Relaxed structures from a DFT study of the reaction Ga(C2H5)3(g) → Ga(C2H5)2* + C2H5* (dissociative adsorption) at two atoms of one trimer (bare As and bare As) on clean GaAs(111)B-2×2

They can include metastable forms and reference structures, such as a clean host or a free molecule. Learned potentials proposed many of the starting structures, and made any amorphous part.

A slab (As48C6Ga37H33), relaxed in r2SCAN+rVV10 with the first 45 atoms held:
124
Lattice="13.834 0 0 6.917 11.9806 0 0 0 30" pbc="T T F"
H 3.171 0.087 6
H 5.406 1.204 6
H 12.173 2.704 6
H 10.088 4.08 6
H 12.323 5.197 6
H 5.256 6.697 6
H 17.005 8.073 6
H 5.406 9.191 6
H 12.173 10.691 6
As 4.611 0 6.51
As 11.528 3.994 6.51
As 4.611 7.987 6.51
H 11.528 0 7.4
H 1.153 1.997 7.4
H 8.07 1.997 7.4
H 4.611 3.994 7.4
H 8.07 5.99 7.4
H 14.987 5.99 7.4
H 11.528 7.987 7.4
H 8.07 9.984 7.4
H 14.987 9.984 7.4
Ga 4.611 0 8.97
Ga 11.528 0 8.97
Ga 1.153 1.997 8.97
Ga 8.07 1.997 8.97
Ga 4.611 3.994 8.97
Ga 11.528 3.994 8.97
Ga 8.07 5.99 8.97
Ga 14.987 5.99 8.97
Ga 4.611 7.987 8.97
Ga 11.528 7.987 8.97
Ga 8.07 9.984 8.97
Ga 14.987 9.984 8.97
As 0 0 9.785
As 6.917 0 9.785
As 3.458 1.997 9.785
As 10.375 1.997 9.785
As 6.917 3.994 9.785
As 13.834 3.994 9.785
As 3.459 5.99 9.785
As 10.376 5.99 9.785
As 6.917 7.987 9.785
As 13.834 7.987 9.785
As 10.376 9.984 9.785
As 17.293 9.984 9.785
Ga 13.783 0 12.2
Ga 3.5 2.016 12.222
Ga 10.417 1.972 12.226
Ga 6.866 3.99 12.199
Ga 3.497 5.971 12.223
Ga 10.418 6.013 12.223
Ga 13.782 7.988 12.2
Ga 10.422 9.967 12.224
Ga 17.332 10.006 12.225
Ga 13.811 3.993 12.269
Ga 6.896 7.991 12.268
Ga 13.814 11.978 12.272
As 2.301 0.001 12.839
As 9.219 3.992 12.831
As 16.132 7.989 12.84
As 9.228 -0.001 13.089
As 5.769 2.002 13.13
As 12.687 1.987 13.134
As 2.312 3.991 13.068
As 5.772 5.982 13.117
As 12.687 5.998 13.129
As 9.232 7.992 13.068
As 12.69 9.974 13.138
As 19.601 9.994 13.13
Ga 2.309 0 15.198
Ga 9.226 3.997 15.186
Ga 16.137 7.99 15.198
Ga 12.596 1.834 15.618
Ga 5.652 2.154 15.613
Ga 2.481 3.992 15.564
Ga 5.671 5.839 15.593
Ga 12.59 6.148 15.613
Ga 9.406 8 15.564
Ga 12.598 9.827 15.626
Ga 19.504 10.137 15.613
Ga 16.321 11.969 15.597
As 1.2 1.924 16.187
As 8.098 2.07 16.164
As 11.444 3.991 16.192
As 8.115 5.935 16.15
As 15.03 6.053 16.168
As 18.363 7.982 16.182
As 15.033 9.904 16.214
As 8.107 10.056 16.173
As 11.443 11.975 16.205
As 4.593 4.007 16.75
As 11.513 7.986 16.766
As 18.438 11.978 16.775
As 8.492 2.831 18.45
As 1.587 1.235 18.508
As 10.66 4.031 18.511
As 8.522 5.307 18.474
As 15.451 6.69 18.492
As 17.595 7.934 18.503
As 15.442 9.179 18.528
As 8.484 10.726 18.496
As 10.641 11.955 18.521
H 13.74 11.878 19.107
H 4.958 2.606 19.369
H 5.886 4.883 19.892
H 15.23 11.762 20.031
C 7.251 0.038 20.109
C 5.33 2.835 20.374
H 4.261 4.738 20.545
Ga 7.082 1.947 20.646
C 5.279 4.34 20.622
H 13.539 10.042 20.837
H 10.199 1.845 21.035
H 4.645 2.315 21.059
C 13.473 11.1 21.117
H 12.41 11.338 21.212
H 5.66 4.602 21.613
H 8.592 3.727 21.719
C 8.396 2.673 21.945
C 9.699 1.879 22.008
H 13.914 11.194 22.113
H 9.519 0.841 22.301
H 10.414 2.3 22.722
H 7.906 2.678 22.927

A slab (As48C6Ga37H33), relaxed in r2SCAN+rVV10 with the first 45 atoms held:
124
Lattice="13.834 0 0 6.917 11.9806 0 0 0 30" pbc="T T F"
H 3.171 0.087 6
H 5.406 1.204 6
H 12.173 2.704 6
H 10.088 4.08 6
H 12.323 5.197 6
H 5.256 6.697 6
H 17.005 8.073 6
H 5.406 9.191 6
H 12.173 10.691 6
As 4.611 0 6.51
As 11.528 3.994 6.51
As 4.611 7.987 6.51
H 11.528 0 7.4
H 1.153 1.997 7.4
H 8.07 1.997 7.4
H 4.611 3.994 7.4
H 8.07 5.99 7.4
H 14.987 5.99 7.4
H 11.528 7.987 7.4
H 8.07 9.984 7.4
H 14.987 9.984 7.4
Ga 4.611 0 8.97
Ga 11.528 0 8.97
Ga 1.153 1.997 8.97
Ga 8.07 1.997 8.97
Ga 4.611 3.994 8.97
Ga 11.528 3.994 8.97
Ga 8.07 5.99 8.97
Ga 14.987 5.99 8.97
Ga 4.611 7.987 8.97
Ga 11.528 7.987 8.97
Ga 8.07 9.984 8.97
Ga 14.987 9.984 8.97
As 0 0 9.785
As 6.917 0 9.785
As 3.458 1.997 9.785
As 10.375 1.997 9.785
As 6.917 3.994 9.785
As 13.834 3.994 9.785
As 3.459 5.99 9.785
As 10.376 5.99 9.785
As 6.917 7.987 9.785
As 13.834 7.987 9.785
As 10.376 9.984 9.785
As 17.293 9.984 9.785
Ga 13.783 0 12.201
Ga 3.5 2.015 12.222
Ga 10.416 1.972 12.226
Ga 6.866 3.991 12.198
Ga 3.497 5.972 12.222
Ga 10.417 6.013 12.224
Ga 13.782 7.989 12.2
Ga 10.421 9.966 12.225
Ga 17.333 10.006 12.225
Ga 13.81 3.993 12.268
Ga 6.897 7.992 12.268
Ga 13.813 11.977 12.272
As 2.3 0 12.841
As 9.218 3.993 12.833
As 16.132 7.989 12.838
As 5.77 2.003 13.129
As 12.686 1.988 13.133
As 2.312 3.991 13.063
As 5.772 5.982 13.115
As 12.686 5.999 13.129
As 9.231 7.991 13.074
As 5.769 9.994 13.132
As 12.689 9.975 13.14
As 16.145 11.978 13.088
Ga 2.308 0 15.199
Ga 9.225 3.998 15.189
Ga 16.137 7.99 15.195
Ga 12.593 1.836 15.618
Ga 5.652 2.155 15.612
Ga 2.48 3.991 15.556
Ga 5.669 5.838 15.589
Ga 12.592 6.15 15.612
Ga 9.405 7.998 15.574
Ga 12.597 9.829 15.63
Ga 19.507 10.138 15.617
Ga 16.322 11.963 15.596
As 4.525 -0.001 16.206
As 1.197 1.927 16.181
As 8.101 2.065 16.16
As 11.444 3.995 16.193
As 8.11 5.932 16.158
As 15.032 6.05 16.16
As 18.363 7.981 16.177
As 15.032 9.9 16.217
As 8.11 10.059 16.185
As 4.59 4.007 16.747
As 11.515 7.985 16.77
As 18.437 11.979 16.776
As 8.506 2.813 18.445
As 3.727 0.005 18.524
As 1.583 1.256 18.505
As 10.657 4.034 18.512
As 8.499 5.285 18.481
As 15.455 6.675 18.484
As 17.597 7.923 18.498
As 15.444 9.163 18.528
As 8.49 10.748 18.505
H 13.646 11.873 19.031
H 5.055 2.753 19.427
H 15.178 11.697 19.875
C 14.126 11.971 20.014
C 5.482 2.937 20.418
H 5.715 4.006 20.453
Ga 7.148 1.882 20.633
H 13.514 9.983 20.728
H 10.276 1.609 20.932
C 13.465 11.036 21.03
H 12.408 11.277 21.171
H 3.534 3.173 21.392
H 4.166 1.532 21.458
C 4.453 2.587 21.499
H 8.767 3.47 21.834
C 9.789 1.553 21.911
C 8.525 2.409 21.962
H 13.945 11.109 22.01
H 9.564 0.498 22.088
H 4.838 2.775 22.504
H 10.531 1.856 22.657
H 8.059 2.339 22.952

A slab (As48C6Ga37H33), relaxed in r2SCAN+rVV10 with the first 45 atoms held:
124
Lattice="13.834 0 0 6.917 11.9806 0 0 0 30" pbc="T T F"
H 3.171 0.087 6
H 5.406 1.204 6
H 12.173 2.704 6
H 10.088 4.08 6
H 12.323 5.197 6
H 5.256 6.697 6
H 17.005 8.073 6
H 5.406 9.191 6
H 12.173 10.691 6
As 4.611 0 6.51
As 11.528 3.994 6.51
As 4.611 7.987 6.51
H 11.528 0 7.4
H 1.153 1.997 7.4
H 8.07 1.997 7.4
H 4.611 3.994 7.4
H 8.07 5.99 7.4
H 14.987 5.99 7.4
H 11.528 7.987 7.4
H 8.07 9.984 7.4
H 14.987 9.984 7.4
Ga 4.611 0 8.97
Ga 11.528 0 8.97
Ga 1.153 1.997 8.97
Ga 8.07 1.997 8.97
Ga 4.611 3.994 8.97
Ga 11.528 3.994 8.97
Ga 8.07 5.99 8.97
Ga 14.987 5.99 8.97
Ga 4.611 7.987 8.97
Ga 11.528 7.987 8.97
Ga 8.07 9.984 8.97
Ga 14.987 9.984 8.97
As 0 0 9.785
As 6.917 0 9.785
As 3.458 1.997 9.785
As 10.375 1.997 9.785
As 6.917 3.994 9.785
As 13.834 3.994 9.785
As 3.459 5.99 9.785
As 10.376 5.99 9.785
As 6.917 7.987 9.785
As 13.834 7.987 9.785
As 10.376 9.984 9.785
As 17.293 9.984 9.785
Ga 13.786 0 12.198
Ga 3.502 2.017 12.226
Ga 10.415 1.975 12.223
Ga 6.861 3.992 12.202
Ga 3.499 5.97 12.226
Ga 10.418 6.013 12.223
Ga 13.784 7.993 12.199
Ga 10.418 9.963 12.225
Ga 17.333 10.004 12.221
Ga 6.893 -0.001 12.272
Ga 13.817 3.996 12.268
Ga 6.896 7.985 12.269
As 2.302 0 12.84
As 9.215 3.995 12.831
As 16.133 7.988 12.84
As 5.771 2.003 13.142
As 12.687 1.99 13.118
As 2.315 3.992 13.079
As 5.77 5.981 13.135
As 12.691 6.003 13.122
As 9.23 7.986 13.078
As 5.769 9.991 13.118
As 12.685 9.977 13.137
As 16.145 11.978 13.075
Ga 2.31 -0.001 15.198
Ga 9.226 3.998 15.187
Ga 16.139 7.99 15.198
Ga 12.596 1.84 15.594
Ga 5.662 2.147 15.633
Ga 2.484 3.99 15.582
Ga 5.666 5.836 15.62
Ga 12.603 6.157 15.601
Ga 9.405 7.986 15.58
Ga 12.586 9.834 15.625
Ga 19.509 10.136 15.595
Ga 16.332 11.964 15.574
As 1.19 1.923 16.177
As 8.122 2.056 16.162
As 11.458 4.004 16.159
As 8.111 5.917 16.188
As 15.036 6.059 16.18
As 18.359 7.993 16.193
As 15.025 9.911 16.192
As 8.105 10.05 16.165
As 11.434 11.977 16.225
As 11.531 0 16.748
As 4.596 3.995 16.776
As 11.519 7.983 16.767
As 8.588 2.775 18.448
As 1.53 1.226 18.499
As 10.713 4.039 18.481
As 8.539 5.255 18.509
As 15.433 6.733 18.501
As 17.574 8 18.513
As 15.411 9.217 18.511
As 8.442 10.725 18.49
As 10.6 11.962 18.537
H 13.764 11.905 19.169
H 17.028 11.575 19.376
H 11.654 1.521 19.859
H 6.019 1.15 20.119
C 6.774 0.358 20.176
C 10.148 0.039 20.376
H 12.335 0.034 20.501
C 11.492 0.728 20.594
Ga 8.531 1.159 20.657
H 12.315 10.786 20.899
H 16.953 11.175 21.07
C 13.261 11.264 21.178
H 14.007 10.469 21.261
H 11.555 1.192 21.582
H 9.534 3.274 21.714
H 7.785 3.308 21.873
C 8.661 2.657 21.954
H 13.124 11.683 22.178
C 8.791 2.113 23.382
H 9.662 1.46 23.486
H 7.915 1.527 23.672
H 8.9 2.914 24.12

A slab (As48C6Ga37H33), relaxed in r2SCAN+rVV10 with the first 45 atoms held:
124
Lattice="13.834 0 0 6.917 11.9806 0 0 0 30" pbc="T T F"
H 3.171 0.087 6
H 5.406 1.204 6
H 12.173 2.704 6
H 10.088 4.08 6
H 12.323 5.197 6
H 5.256 6.697 6
H 17.005 8.073 6
H 5.406 9.191 6
H 12.173 10.691 6
As 4.611 0 6.51
As 11.528 3.994 6.51
As 4.611 7.987 6.51
H 11.528 0 7.4
H 1.153 1.997 7.4
H 8.07 1.997 7.4
H 4.611 3.994 7.4
H 8.07 5.99 7.4
H 14.987 5.99 7.4
H 11.528 7.987 7.4
H 8.07 9.984 7.4
H 14.987 9.984 7.4
Ga 4.611 0 8.97
Ga 11.528 0 8.97
Ga 1.153 1.997 8.97
Ga 8.07 1.997 8.97
Ga 4.611 3.994 8.97
Ga 11.528 3.994 8.97
Ga 8.07 5.99 8.97
Ga 14.987 5.99 8.97
Ga 4.611 7.987 8.97
Ga 11.528 7.987 8.97
Ga 8.07 9.984 8.97
Ga 14.987 9.984 8.97
As 0 0 9.785
As 6.917 0 9.785
As 3.458 1.997 9.785
As 10.375 1.997 9.785
As 6.917 3.994 9.785
As 13.834 3.994 9.785
As 3.459 5.99 9.785
As 10.376 5.99 9.785
As 6.917 7.987 9.785
As 13.834 7.987 9.785
As 10.376 9.984 9.785
As 17.293 9.984 9.785
Ga 3.49 2.016 12.213
Ga 10.408 1.979 12.229
Ga 6.879 3.993 12.203
Ga 3.512 5.972 12.226
Ga 10.404 5.993 12.235
Ga 13.789 7.991 12.196
Ga 10.418 9.956 12.226
Ga 17.327 10.019 12.23
Ga 20.703 11.979 12.195
Ga 6.896 0.003 12.267
Ga 13.814 3.997 12.261
Ga 6.898 7.982 12.268
As 16.14 7.99 12.834
As 9.217 11.975 12.833
As 9.215 3.979 12.909
As 9.22 0.012 13.103
As 5.754 2.005 13.093
As 12.691 1.99 13.111
As 2.309 3.996 13.058
As 5.783 5.979 13.143
As 12.69 6.003 13.113
As 9.229 7.979 13.085
As 5.772 9.991 13.113
As 12.691 9.976 13.125
Ga 16.16 7.994 15.191
Ga 9.236 11.971 15.189
Ga 9.208 3.955 15.291
Ga 2.502 3.998 15.547
Ga 9.389 0.019 15.622
Ga 12.631 1.832 15.584
Ga 5.685 2.145 15.555
Ga 5.688 5.824 15.634
Ga 12.626 6.171 15.585
Ga 9.406 7.981 15.588
Ga 12.601 9.84 15.607
Ga 19.525 10.139 15.585
As 4.536 0.002 16.177
As 1.22 1.925 16.172
As 11.518 4.003 16.163
As 15.057 6.066 16.177
As 18.384 7.995 16.18
As 15.04 9.912 16.183
As 8.121 10.051 16.178
As 8.041 2.045 16.286
As 8.132 5.919 16.252
As 11.548 0.004 16.726
As 4.597 3.971 16.743
As 11.533 7.993 16.747
As 1.611 1.237 18.493
As 10.785 4.037 18.472
As 8.555 5.156 18.548
As 15.485 6.752 18.492
As 17.609 8.033 18.497
As 15.436 9.235 18.501
As 8.514 10.733 18.496
As 10.673 11.97 18.495
As 7.56 2.884 18.556
H 13.832 3.916 18.833
H 12.394 5.994 18.844
H 16.935 11.845 19.1
C 12.127 5.117 19.436
H 12.31 0.706 19.749
C 13.316 4.222 19.748
Ga 9.565 2.252 19.915
C 10.177 0.385 20.046
H 13.01 3.315 20.275
H 11.622 5.456 20.344
H 14.043 4.744 20.374
C 11.634 0.267 20.489
H 18.854 11.203 20.616
H 16.429 11.893 20.779
H 11.811 0.776 21.441
H 9.291 4.367 21.421
C 9.619 3.339 21.592
H 10.66 3.392 21.929
H 7.703 2.608 22.342
C 8.748 2.668 22.657
H 9.082 1.649 22.864
H 8.769 3.215 23.604

A slab (As48C6Ga37H33), relaxed in r2SCAN+rVV10 with the first 45 atoms held:
124
Lattice="13.834 0 0 6.917 11.9806 0 0 0 30" pbc="T T F"
H 3.171 0.087 6
H 5.406 1.204 6
H 12.173 2.704 6
H 10.088 4.08 6
H 12.323 5.197 6
H 5.256 6.697 6
H 17.005 8.073 6
H 5.406 9.191 6
H 12.173 10.691 6
As 4.611 0 6.51
As 11.528 3.994 6.51
As 4.611 7.987 6.51
H 11.528 0 7.4
H 1.153 1.997 7.4
H 8.07 1.997 7.4
H 4.611 3.994 7.4
H 8.07 5.99 7.4
H 14.987 5.99 7.4
H 11.528 7.987 7.4
H 8.07 9.984 7.4
H 14.987 9.984 7.4
Ga 4.611 0 8.97
Ga 11.528 0 8.97
Ga 1.153 1.997 8.97
Ga 8.07 1.997 8.97
Ga 4.611 3.994 8.97
Ga 11.528 3.994 8.97
Ga 8.07 5.99 8.97
Ga 14.987 5.99 8.97
Ga 4.611 7.987 8.97
Ga 11.528 7.987 8.97
Ga 8.07 9.984 8.97
Ga 14.987 9.984 8.97
As 0 0 9.785
As 6.917 0 9.785
As 3.458 1.997 9.785
As 10.375 1.997 9.785
As 6.917 3.994 9.785
As 13.834 3.994 9.785
As 3.459 5.99 9.785
As 10.376 5.99 9.785
As 6.917 7.987 9.785
As 13.834 7.987 9.785
As 10.376 9.984 9.785
As 17.293 9.984 9.785
Ga 13.786 0.001 12.195
Ga 3.489 2.017 12.214
Ga 10.409 1.98 12.228
Ga 6.881 3.992 12.203
Ga 3.512 5.971 12.226
Ga 10.405 5.993 12.236
Ga 13.787 7.99 12.197
Ga 10.418 9.956 12.226
Ga 17.326 10.017 12.228
Ga 6.893 0.003 12.265
Ga 13.813 3.997 12.262
Ga 6.899 7.982 12.268
As 16.138 7.989 12.833
As 9.217 11.976 12.833
As 9.217 3.979 12.91
As 9.219 0.012 13.095
As 5.753 2.004 13.094
As 12.69 1.991 13.114
As 2.308 3.997 13.06
As 5.783 5.978 13.141
As 12.69 6.002 13.119
As 9.229 7.979 13.085
As 5.772 9.992 13.107
As 12.691 9.976 13.128
Ga 16.16 7.993 15.189
Ga 9.234 11.972 15.189
Ga 9.212 3.954 15.292
Ga 9.385 0.017 15.609
Ga 12.624 1.83 15.589
Ga 5.683 2.142 15.556
Ga 2.502 3.998 15.551
Ga 5.69 5.819 15.631
Ga 12.627 6.169 15.594
Ga 9.405 7.982 15.588
Ga 12.6 9.841 15.61
Ga 19.522 10.14 15.577
As 4.532 0.001 16.184
As 1.215 1.925 16.171
As 11.516 4 16.179
As 15.06 6.07 16.187
As 18.389 7.994 16.166
As 15.042 9.912 16.18
As 8.117 10.052 16.174
As 8.043 2.042 16.277
As 8.133 5.917 16.25
As 4.598 3.969 16.744
As 11.531 7.994 16.75
As 18.455 11.978 16.721
As 1.6 1.237 18.491
As 7.573 2.872 18.55
As 10.786 4.053 18.492
As 8.545 5.155 18.548
As 15.506 6.768 18.499
As 17.633 8.046 18.486
As 15.463 9.25 18.497
As 8.497 10.732 18.493
As 10.658 11.969 18.5
H 13.851 3.973 18.749
H 12.387 6.025 18.851
H 16.958 11.872 19.202
C 12.147 5.132 19.432
H 12.352 0.884 19.554
C 13.353 4.242 19.686
Ga 9.558 2.283 19.959
C 10.287 0.458 20.103
H 13.07 3.311 20.185
H 14.088 4.748 20.314
C 11.792 0.409 20.364
H 11.668 5.447 20.362
H 19.073 11.359 20.436
H 16.657 11.967 20.928
H 12.063 0.918 21.293
H 9.4 4.488 21.343
C 9.451 3.425 21.597
H 8.476 3.186 22.041
H 11.552 3.414 22.196
C 10.569 3.163 22.605
H 10.605 2.112 22.898
H 10.441 3.751 23.519

A slab (As48C6Ga37H33), relaxed in r2SCAN+rVV10 with the first 45 atoms held:
124
Lattice="13.834 0 0 6.917 11.9806 0 0 0 30" pbc="T T F"
H 3.171 0.087 6
H 5.406 1.204 6
H 12.173 2.704 6
H 10.088 4.08 6
H 12.323 5.197 6
H 5.256 6.697 6
H 17.005 8.073 6
H 5.406 9.191 6
H 12.173 10.691 6
As 4.611 0 6.51
As 11.528 3.994 6.51
As 4.611 7.987 6.51
H 11.528 0 7.4
H 1.153 1.997 7.4
H 8.07 1.997 7.4
H 4.611 3.994 7.4
H 8.07 5.99 7.4
H 14.987 5.99 7.4
H 11.528 7.987 7.4
H 8.07 9.984 7.4
H 14.987 9.984 7.4
Ga 4.611 0 8.97
Ga 11.528 0 8.97
Ga 1.153 1.997 8.97
Ga 8.07 1.997 8.97
Ga 4.611 3.994 8.97
Ga 11.528 3.994 8.97
Ga 8.07 5.99 8.97
Ga 14.987 5.99 8.97
Ga 4.611 7.987 8.97
Ga 11.528 7.987 8.97
Ga 8.07 9.984 8.97
Ga 14.987 9.984 8.97
As 0 0 9.785
As 6.917 0 9.785
As 3.458 1.997 9.785
As 10.375 1.997 9.785
As 6.917 3.994 9.785
As 13.834 3.994 9.785
As 3.459 5.99 9.785
As 10.376 5.99 9.785
As 6.917 7.987 9.785
As 13.834 7.987 9.785
As 10.376 9.984 9.785
As 17.293 9.984 9.785
Ga 3.489 2.015 12.213
Ga 10.409 1.979 12.23
Ga 6.878 3.994 12.203
Ga 3.513 5.972 12.226
Ga 10.404 5.993 12.235
Ga 13.789 7.989 12.196
Ga 10.418 9.956 12.225
Ga 17.328 10.02 12.23
Ga 20.702 11.979 12.195
Ga 6.898 0.003 12.267
Ga 13.813 3.996 12.261
Ga 6.897 7.984 12.27
As 16.14 7.989 12.832
As 9.216 11.975 12.831
As 9.215 3.979 12.907
As 9.223 0.013 13.107
As 5.754 2.006 13.091
As 12.691 1.989 13.113
As 2.309 3.996 13.058
As 5.783 5.981 13.145
As 12.69 6.002 13.114
As 9.23 7.979 13.083
As 5.772 9.993 13.118
As 12.691 9.975 13.121
Ga 16.162 7.992 15.188
Ga 9.236 11.971 15.187
Ga 9.206 3.957 15.288
Ga 2.503 3.997 15.546
Ga 9.393 0.022 15.629
Ga 12.63 1.829 15.587
Ga 5.684 2.145 15.551
Ga 5.69 5.825 15.637
Ga 12.624 6.167 15.587
Ga 9.408 7.982 15.585
Ga 12.603 9.839 15.6
Ga 19.522 10.144 15.594
As 4.539 0 16.169
As 1.223 1.923 16.174
As 11.513 3.997 16.161
As 15.057 6.066 16.175
As 18.383 7.998 16.183
As 15.041 9.913 16.173
As 8.123 10.051 16.177
As 8.04 2.048 16.283
As 8.135 5.922 16.252
As 11.55 0.009 16.745
As 4.598 3.97 16.743
As 11.535 7.994 16.745
As 1.626 1.23 18.492
As 7.554 2.897 18.548
As 10.78 4.026 18.47
As 8.558 5.162 18.55
As 15.48 6.758 18.49
As 17.6 8.043 18.498
As 15.422 9.237 18.49
As 8.532 10.726 18.493
As 10.688 11.966 18.488
H 13.859 3.972 18.589
H 12.387 5.987 18.855
H 16.773 11.806 19.124
C 12.173 5.068 19.403
C 13.389 4.166 19.558
Ga 9.543 2.242 19.917
H 13.122 3.199 19.992
C 10.051 0.343 20.065
H 11.129 0.264 20.239
H 14.14 4.625 20.203
H 11.736 5.336 20.368
H 15.101 11.728 21.032
C 16.179 11.686 21.211
H 16.439 10.631 21.341
H 9.424 4.381 21.411
C 9.576 3.315 21.602
H 11.733 3.449 21.917
H 9.45 0.205 22.165
H 8.691 2.986 22.16
C 10.84 3.084 22.43
H 11.004 2.022 22.629
H 10.795 3.592 23.397
